{"formula": "SrPdMg", "sg": "No. 187", "xc": "SevenNet-l3i5 (machine-learned potential)", "remark": "without LO-TO splitting", "highest phonon wavenumber at q = 0 (without LO–TO splitting) [cm⁻¹]": 212}